H loss from adsorbed CH3CH2OH to give CH3CH2O* and H* on Rh(111) after preadsorption of 1.9 C5H5 per nm² (1.57 nm² cell) was studied in harmonic transition-state theory on r2SCAN+rVV10//rev-vdW-DF2 (remark: the same calculation in rev-vdW-DF2 missed its lab check on clean surfaces' barriers; any barrier to entering the layer is left out; the slab's lower magnetic state isn't used), where its log10 of the reactive sticking coefficient at 300 °C, neglecting site blocking by the layer equals -1.4.